Computed values

| Formula | Space group | Case | Theory | Remark | Result |
|---|---|---|---|---|---|
| Zr8Pd3Zn | P4/mmm | (101) surface, ending in Zr over Pd, Zr, Zr and Zn | r2SCAN meta-GGA | - | work function 3.63 eV |
| HfZrO4 | Pc | La on Zr's site next to Ti on Hf's site, an ordered alloy | PBE0 | the host may rearrange around La_Zr–Ti_Hf(+1) | transition level above valence band (+1/0) 0.99 eV |
| Ga5As3S3 | Pmm2 | self-trapped electron | r2SCAN meta-GGA | no self-trapped carrier was found | trapping energy 0.00 eV |
| TbV4Fe8 (101) | I4/mmm | TbV2Fe2 termination above Fe | r2SCAN meta-GGA | - | work function 4.05 eV |